Computed values

Compound & System & Theory & Remark & Length of the shortest bond from chlorine to surface tantalum [Å] & Longest adsorbate–surface Cl–Ta bond [Å] & Vertical distance above the highest heavy atom of the adsorbate-free surface [Å] \\
\hline
adsorbate-free Ta(110) & Cl atom (bonded to 3 Ta of the surface; one of 2 alike) of reacted Cl2 (split into 2 × Cl (on Ta)), surface coverage 0.81 nm⁻² & r²SCAN+rVV10 & other products may be lower & 2.55 & 2.65 & 1.9 \\